cubic La2CaO4 [Fd-3m]
functional: r²SCAN-L
theoretical direct band gap: 4.077 eV

rhombohedral BiSn2Au [R-3m]
functional: DFT (PBEsol)
density ρ: 9.853 g/cm3
average nearest-neighbor distance: 2.879 angstrom
cell length a: 3.525 angstrom
c-axis lattice parameter: 30.23 angstrom
d_min(Au–any atom): 2.800 angstrom

trigonal InHgTeI [P3m1], biaxial ε_∥ = +0.8%, (0001) plane
functional: DFT (LDA)
average electron effective mass: 0.12 mₑ

tetragonal TaNbVO6 [P4_2nm]
functional: DFT (r2SCAN)
remark: not the ground state
density ρ: 6.745 g/cm3
average nearest-neighbor distance: 1.996 angstrom
cell length a: 4.774 angstrom
c-axis lattice parameter: 9.090 angstrom
average distance from the Nb site to its 6 nearest neighbors: 2.006 angstrom